Within PET-OMAD-S (machine-learned potential), Mg<sub>3</sub>S<sub>2</sub>Te [No. 71] is found to have a formation enthalpy of -1.2 eV atom⁻¹.
Within r²SCAN+D3(BJ), C<sub>14</sub>H<sub>24</sub>Ge<sub>2</sub> [No. 12] (remark: doubtful) is found to have a hole effective mass m<sub>h</sub>* harmonically averaged over directions of 2.666 m0.
Rb<sub>2</sub>SnClBr<sub>5</sub> [No. 107] was studied in optB88-vdW, where its formation enthalpy equals -1.6 eV atom⁻¹.
Within r²SCAN-L, Hf<sub>5</sub>RhRu<sub>4</sub> [No. 123] is found to have a computed bandgap energy of 0.0 eV.